Q: What does r2SCAN with spin-orbit coupling give for NaHg2O2I (P6222)?
A: The Rashba parameter at the conduction band minimum (r2SCAN) is 0.02 eV Å and the valley splitting Δv of the valence band edge at the r²SCAN level is 0.000 meV.